{"formula": "TaNb2C3", "sg": "P4/nmm", "case": "(100) surface, 9.4 Å film", "xc": "optB88-vdW", "electronic density of states near the Fermi level (within about 0.2 eV) [states/eV per atom]": 0.373}